{"formula": "K2Zn13S14", "sg": "P-4m2", "xc": "a learned potential, on slabs that it relaxed and DFT didn't", "area-weighted surface energy of the Wulff shape (MLIP-relaxed slabs, no DFT relaxation) [J/m²]": 0.37, "area fraction of the dominant facet family in the Wulff shape (MLIP-relaxed slabs, no DFT relaxation) [%]": 56, "flatness of the equilibrium crystal shape from slabs relaxed with a machine-learning potential rather than DFT": 3.26, "elongation of the Wulff construction from slabs optimized with a machine learning interatomic potential but not with DFT": 1, "sphericity of the equilibrium crystal shape from slabs relaxed with a machine-learning potential rather than DFT": 0.73}
{"formula": "potassium disilicate (K2Si2O5)", "sg": "I4/m, No. 87", "xc": "a learned potential, on slabs that it relaxed and DFT didn't", "area-weighted surface energy of the Wulff shape (MLIP-relaxed slabs, no DFT relaxation) [J/m²]": 0.46, "area fraction of the dominant facet family in the Wulff shape (MLIP-relaxed slabs, no DFT relaxation) [%]": 73, "flatness of the equilibrium crystal shape from slabs relaxed with a machine-learning potential rather than DFT": 1, "elongation of the Wulff construction from slabs optimized with a machine learning interatomic potential but not with DFT": 2.37, "sphericity of the equilibrium crystal shape from slabs relaxed with a machine-learning potential rather than DFT": 0.80}
{"formula": "CoFe4Te4", "sg": "I4", "xc": "a learned potential, on slabs that it relaxed and DFT didn't", "area-weighted surface energy of the Wulff shape (MLIP-relaxed slabs, no DFT relaxation) [J/m²]": 0.46, "area fraction of the dominant facet family in the Wulff shape (MLIP-relaxed slabs, no DFT relaxation) [%]": 36, "flatness of the equilibrium crystal shape from slabs relaxed with a machine-learning potential rather than DFT": 1, "elongation of the Wulff construction from slabs optimized with a machine learning interatomic potential but not with DFT": 2.4, "sphericity of the equilibrium crystal shape from slabs relaxed with a machine-learning potential rather than DFT": 0.81}
{"formula": "ordered K0.75Na0.25Ir2ZnGe2", "sg": "P4mm, No. 99", "xc": "a learned potential, on slabs that it relaxed and DFT didn't", "area-weighted surface energy of the Wulff shape (MLIP-relaxed slabs, no DFT relaxation) [J/m²]": 0.38, "area fraction of the dominant facet family in the Wulff shape (MLIP-relaxed slabs, no DFT relaxation) [%]": 78, "flatness of the equilibrium crystal shape from slabs relaxed with a machine-learning potential rather than DFT": 7.83, "elongation of the Wulff construction from slabs optimized with a machine learning interatomic potential but not with DFT": 1, "sphericity of the equilibrium crystal shape from slabs relaxed with a machine-learning potential rather than DFT": 0.50}
{"formula": "Ba4CaHg2Si2", "sg": "I4/mcm", "case": "face: (0 0 1)", "xc": "a learned potential, on slabs that it relaxed and DFT didn't", "area-weighted surface energy of the Wulff shape (MLIP-relaxed slabs, no DFT relaxation) [J/m²]": 0.54, "area fraction of the dominant facet family in the Wulff shape (MLIP-relaxed slabs, no DFT relaxation) [%]": 44, "flatness of the equilibrium crystal shape from slabs relaxed with a machine-learning potential rather than DFT": 1.09, "elongation of the Wulff construction from slabs optimized with a machine learning interatomic potential but not with DFT": 1, "sphericity of the equilibrium crystal shape from slabs relaxed with a machine-learning potential rather than DFT": 0.96, "proportion of the equilibrium habit covered by {001} faces, based on MLP-relaxed slabs without DFT re-relaxation [%]": 7}
{"formula": "GaLaSb2", "sg": "Cmcm, No. 63", "xc": "a learned potential, on slabs that it relaxed and DFT didn't", "area-weighted surface energy of the Wulff shape (MLIP-relaxed slabs, no DFT relaxation) [J/m²]": 0.84, "area fraction of the dominant facet family in the Wulff shape (MLIP-relaxed slabs, no DFT relaxation) [%]": 52, "flatness of the equilibrium crystal shape from slabs relaxed with a machine-learning potential rather than DFT": 1.07, "elongation of the Wulff construction from slabs optimized with a machine learning interatomic potential but not with DFT": 1.16, "sphericity of the equilibrium crystal shape from slabs relaxed with a machine-learning potential rather than DFT": 0.93}
{"formula": "Gd3O12Sb5", "sg": "I-43m, No. 217", "xc": "a learned potential, on slabs that it relaxed and DFT didn't", "area-weighted surface energy of the Wulff shape (MLIP-relaxed slabs, no DFT relaxation) [J/m²]": 1.01, "area fraction of the dominant facet family in the Wulff shape (MLIP-relaxed slabs, no DFT relaxation) [%]": 79, "flatness of the equilibrium crystal shape from slabs relaxed with a machine-learning potential rather than DFT": 1, "elongation of the Wulff construction from slabs optimized with a machine learning interatomic potential but not with DFT": 1, "sphericity of the equilibrium crystal shape from slabs relaxed with a machine-learning potential rather than DFT": 0.96}
{"formula": "Ba3CrO5", "sg": "I4/mcm", "case": "face: (0 0 1)", "xc": "a learned potential, on slabs that it relaxed and DFT didn't", "area-weighted surface energy of the Wulff shape (MLIP-relaxed slabs, no DFT relaxation) [J/m²]": 0.86, "area fraction of the dominant facet family in the Wulff shape (MLIP-relaxed slabs, no DFT relaxation) [%]": 54, "flatness of the equilibrium crystal shape from slabs relaxed with a machine-learning potential rather than DFT": 1, "elongation of the Wulff construction from slabs optimized with a machine learning interatomic potential but not with DFT": 1.15, "sphericity of the equilibrium crystal shape from slabs relaxed with a machine-learning potential rather than DFT": 0.93, "proportion of the equilibrium habit covered by {001} faces, based on MLP-relaxed slabs without DFT re-relaxation [%]": 0.00}
{"formula": "GaSn2Sb", "sg": "I-42d", "case": "face: (0 0 1)", "xc": "a learned potential, on slabs that it relaxed and DFT didn't", "area-weighted surface energy of the Wulff shape (MLIP-relaxed slabs, no DFT relaxation) [J/m²]": 0.68, "area fraction of the dominant facet family in the Wulff shape (MLIP-relaxed slabs, no DFT relaxation) [%]": 64, "flatness of the equilibrium crystal shape from slabs relaxed with a machine-learning potential rather than DFT": 1.04, "elongation of the Wulff construction from slabs optimized with a machine learning interatomic potential but not with DFT": 1, "sphericity of the equilibrium crystal shape from slabs relaxed with a machine-learning potential rather than DFT": 0.94, "proportion of the equilibrium habit covered by {001} faces, based on MLP-relaxed slabs without DFT re-relaxation [%]": 10}
{"formula": "tribarium silicate (Ba3SiO5)", "sg": "I4/mcm, No. 140", "case": "face: (0 0 1)", "xc": "a learned potential, on slabs that it relaxed and DFT didn't", "area-weighted surface energy of the Wulff shape (MLIP-relaxed slabs, no DFT relaxation) [J/m²]": 0.94, "area fraction of the dominant facet family in the Wulff shape (MLIP-relaxed slabs, no DFT relaxation) [%]": 57, "flatness of the equilibrium crystal shape from slabs relaxed with a machine-learning potential rather than DFT": 1, "elongation of the Wulff construction from slabs optimized with a machine learning interatomic potential but not with DFT": 1.05, "sphericity of the equilibrium crystal shape from slabs relaxed with a machine-learning potential rather than DFT": 0.93, "proportion of the equilibrium habit covered by {001} faces, based on MLP-relaxed slabs without DFT re-relaxation [%]": 0.00}
{"formula": "Ba3KO6Ta", "sg": "R-3c, No. 167", "xc": "a learned potential, on slabs that it relaxed and DFT didn't", "area-weighted surface energy of the Wulff shape (MLIP-relaxed slabs, no DFT relaxation) [J/m²]": 0.91, "area fraction of the dominant facet family in the Wulff shape (MLIP-relaxed slabs, no DFT relaxation) [%]": 38, "flatness of the equilibrium crystal shape from slabs relaxed with a machine-learning potential rather than DFT": 1, "elongation of the Wulff construction from slabs optimized with a machine learning interatomic potential but not with DFT": 1.09, "sphericity of the equilibrium crystal shape from slabs relaxed with a machine-learning potential rather than DFT": 0.95}
{"formula": "O12Sb5Y3", "sg": "I-43m, No. 217", "xc": "a learned potential, on slabs that it relaxed and DFT didn't", "area-weighted surface energy of the Wulff shape (MLIP-relaxed slabs, no DFT relaxation) [J/m²]": 1.07, "area fraction of the dominant facet family in the Wulff shape (MLIP-relaxed slabs, no DFT relaxation) [%]": 76, "flatness of the equilibrium crystal shape from slabs relaxed with a machine-learning potential rather than DFT": 1, "elongation of the Wulff construction from slabs optimized with a machine learning interatomic potential but not with DFT": 1, "sphericity of the equilibrium crystal shape from slabs relaxed with a machine-learning potential rather than DFT": 0.96}
{"formula": "Ge2Ir2KZn", "sg": "P4/nmm, No. 129", "xc": "a learned potential, on slabs that it relaxed and DFT didn't", "area-weighted surface energy of the Wulff shape (MLIP-relaxed slabs, no DFT relaxation) [J/m²]": 0.30, "area fraction of the dominant facet family in the Wulff shape (MLIP-relaxed slabs, no DFT relaxation) [%]": 82, "flatness of the equilibrium crystal shape from slabs relaxed with a machine-learning potential rather than DFT": 8.88, "elongation of the Wulff construction from slabs optimized with a machine learning interatomic potential but not with DFT": 1, "sphericity of the equilibrium crystal shape from slabs relaxed with a machine-learning potential rather than DFT": 0.47}
{"formula": "thoreaulite (O6SnTa2)", "xc": "a learned potential, on slabs that it relaxed and DFT didn't", "area-weighted surface energy of the Wulff shape (MLIP-relaxed slabs, no DFT relaxation) [J/m²]": 0.91, "area fraction of the dominant facet family in the Wulff shape (MLIP-relaxed slabs, no DFT relaxation) [%]": 37, "flatness of the equilibrium crystal shape from slabs relaxed with a machine-learning potential rather than DFT": 1.51, "elongation of the Wulff construction from slabs optimized with a machine learning interatomic potential but not with DFT": 1.1, "sphericity of the equilibrium crystal shape from slabs relaxed with a machine-learning potential rather than DFT": 0.89}
{"formula": "Ba5Bi3", "sg": "P63/mcm, No. 193", "case": "face: (0 0 1)", "xc": "a learned potential, on slabs that it relaxed and DFT didn't", "area-weighted surface energy of the Wulff shape (MLIP-relaxed slabs, no DFT relaxation) [J/m²]": 0.54, "area fraction of the dominant facet family in the Wulff shape (MLIP-relaxed slabs, no DFT relaxation) [%]": 24, "flatness of the equilibrium crystal shape from slabs relaxed with a machine-learning potential rather than DFT": 1.24, "elongation of the Wulff construction from slabs optimized with a machine learning interatomic potential but not with DFT": 1, "sphericity of the equilibrium crystal shape from slabs relaxed with a machine-learning potential rather than DFT": 0.97, "proportion of the equilibrium habit covered by {001} faces, based on MLP-relaxed slabs without DFT re-relaxation [%]": 15}
{"formula": "AsNaP5Pd3", "sg": "C2/c, No. 15", "xc": "a learned potential, on slabs that it relaxed and DFT didn't", "area-weighted surface energy of the Wulff shape (MLIP-relaxed slabs, no DFT relaxation) [J/m²]": 1.01, "area fraction of the dominant facet family in the Wulff shape (MLIP-relaxed slabs, no DFT relaxation) [%]": 50, "flatness of the equilibrium crystal shape from slabs relaxed with a machine-learning potential rather than DFT": 2.17, "elongation of the Wulff construction from slabs optimized with a machine learning interatomic potential but not with DFT": 1.03, "sphericity of the equilibrium crystal shape from slabs relaxed with a machine-learning potential rather than DFT": 0.82}
{"formula": "AlCo2Si", "sg": "Fm-3m, No. 225", "xc": "a learned potential, on slabs that it relaxed and DFT didn't", "area-weighted surface energy of the Wulff shape (MLIP-relaxed slabs, no DFT relaxation) [J/m²]": 1.87, "area fraction of the dominant facet family in the Wulff shape (MLIP-relaxed slabs, no DFT relaxation) [%]": 100, "flatness of the equilibrium crystal shape from slabs relaxed with a machine-learning potential rather than DFT": 1, "elongation of the Wulff construction from slabs optimized with a machine learning interatomic potential but not with DFT": 1, "sphericity of the equilibrium crystal shape from slabs relaxed with a machine-learning potential rather than DFT": 0.90}
{"formula": "Tl2Mg3Te4", "sg": "P-3m1", "xc": "a learned potential, on slabs that it relaxed and DFT didn't", "area-weighted surface energy of the Wulff shape (MLIP-relaxed slabs, no DFT relaxation) [J/m²]": 0.30, "area fraction of the dominant facet family in the Wulff shape (MLIP-relaxed slabs, no DFT relaxation) [%]": 51, "flatness of the equilibrium crystal shape from slabs relaxed with a machine-learning potential rather than DFT": 2.24, "elongation of the Wulff construction from slabs optimized with a machine learning interatomic potential but not with DFT": 1, "sphericity of the equilibrium crystal shape from slabs relaxed with a machine-learning potential rather than DFT": 0.80}
{"formula": "HoSc3Se", "sg": "Pbcm, No. 57", "xc": "a learned potential, on slabs that it relaxed and DFT didn't", "area-weighted surface energy of the Wulff shape (MLIP-relaxed slabs, no DFT relaxation) [J/m²]": 0.86, "area fraction of the dominant facet family in the Wulff shape (MLIP-relaxed slabs, no DFT relaxation) [%]": 52, "flatness of the equilibrium crystal shape from slabs relaxed with a machine-learning potential rather than DFT": 1.98, "elongation of the Wulff construction from slabs optimized with a machine learning interatomic potential but not with DFT": 1.01, "sphericity of the equilibrium crystal shape from slabs relaxed with a machine-learning potential rather than DFT": 0.81}
{"formula": "KN6Sc3Zr2", "sg": "P-3m1, No. 164", "case": "face: (0 1 4)", "xc": "a learned potential, on slabs that it relaxed and DFT didn't", "area-weighted surface energy of the Wulff shape (MLIP-relaxed slabs, no DFT relaxation) [J/m²]": 1.27, "area fraction of the dominant facet family in the Wulff shape (MLIP-relaxed slabs, no DFT relaxation) [%]": 71, "flatness of the equilibrium crystal shape from slabs relaxed with a machine-learning potential rather than DFT": 1.63, "elongation of the Wulff construction from slabs optimized with a machine learning interatomic potential but not with DFT": 1, "sphericity of the equilibrium crystal shape from slabs relaxed with a machine-learning potential rather than DFT": 0.81, "proportion of the equilibrium habit covered by {014} faces, based on MLP-relaxed slabs without DFT re-relaxation [%]": 71}
{"formula": "Ge2SbTeZr2", "sg": "P4/nmm, No. 129", "xc": "a learned potential, on slabs that it relaxed and DFT didn't", "area-weighted surface energy of the Wulff shape (MLIP-relaxed slabs, no DFT relaxation) [J/m²]": 0.76, "area fraction of the dominant facet family in the Wulff shape (MLIP-relaxed slabs, no DFT relaxation) [%]": 63, "flatness of the equilibrium crystal shape from slabs relaxed with a machine-learning potential rather than DFT": 3.48, "elongation of the Wulff construction from slabs optimized with a machine learning interatomic potential but not with DFT": 1, "sphericity of the equilibrium crystal shape from slabs relaxed with a machine-learning potential rather than DFT": 0.72}
{"formula": "AgNdOS", "sg": "P4/nmm, No. 129", "case": "face: (0 0 1)", "xc": "a learned potential, on slabs that it relaxed and DFT didn't", "area-weighted surface energy of the Wulff shape (MLIP-relaxed slabs, no DFT relaxation) [J/m²]": 0.94, "area fraction of the dominant facet family in the Wulff shape (MLIP-relaxed slabs, no DFT relaxation) [%]": 68, "flatness of the equilibrium crystal shape from slabs relaxed with a machine-learning potential rather than DFT": 1.14, "elongation of the Wulff construction from slabs optimized with a machine learning interatomic potential but not with DFT": 1, "sphericity of the equilibrium crystal shape from slabs relaxed with a machine-learning potential rather than DFT": 0.91, "proportion of the equilibrium habit covered by {001} faces, based on MLP-relaxed slabs without DFT re-relaxation [%]": 3}
{"formula": "Bi7Te5", "sg": "P-3m1", "xc": "a learned potential, on slabs that it relaxed and DFT didn't", "area-weighted surface energy of the Wulff shape (MLIP-relaxed slabs, no DFT relaxation) [J/m²]": 0.36, "area fraction of the dominant facet family in the Wulff shape (MLIP-relaxed slabs, no DFT relaxation) [%]": 51, "flatness of the equilibrium crystal shape from slabs relaxed with a machine-learning potential rather than DFT": 1.33, "elongation of the Wulff construction from slabs optimized with a machine learning interatomic potential but not with DFT": 1, "sphericity of the equilibrium crystal shape from slabs relaxed with a machine-learning potential rather than DFT": 0.90}
{"formula": "Ge5O8", "sg": "P21/c, No. 14", "xc": "a learned potential, on slabs that it relaxed and DFT didn't", "area-weighted surface energy of the Wulff shape (MLIP-relaxed slabs, no DFT relaxation) [J/m²]": 0.39, "area fraction of the dominant facet family in the Wulff shape (MLIP-relaxed slabs, no DFT relaxation) [%]": 73, "flatness of the equilibrium crystal shape from slabs relaxed with a machine-learning potential rather than DFT": 4.67, "elongation of the Wulff construction from slabs optimized with a machine learning interatomic potential but not with DFT": 1.28, "sphericity of the equilibrium crystal shape from slabs relaxed with a machine-learning potential rather than DFT": 0.60}